r2SCAN run on Ba2P2O7 in Pnma finished: high-frequency dielectric constant = 2.62, vibrational part of the static dielectric constant = 5.05, n = 1.62, birefringence = 0.005, sub-bandgap reflectance = 0.056, optical polarizability = 15.2 Å³ per formula unit